DFT results

compound, space group, system, functional, remark, result
amorphous-phase Ru45W30N25, -, quenched from the melt, DFT-PBEsol, a learned potential made the glass, minimum N–N nearest-neighbour separation 2.43 Å; minimum N–W interatomic distance 1.90 Å; minimum N–Ru interatomic distance 1.92 Å; minimum W–W nearest-neighbour separation 2.59 Å; minimum W–Ru interatomic distance 2.39 Å; minimum Ru–Ru nearest-neighbour separation 2.37 Å
cubic AlIr, Pm-3m, "randomly placed interstitial N atoms, defect-to-lattice-site ratio 11.8:100, DFT site search used to set the initial position", DFT-PBEsol, the interstitials may not be on their most stable site; many interstitials left their starting site; not fully relaxed, d_min(N–N) 2.48 Å; shortest N–Al distance 1.81 Å; shortest N–Ir distance 1.95 Å; d_min(Al–Al) 2.69 Å; shortest Al–Ir distance 2.38 Å; d_min(Ir–Ir) 2.62 Å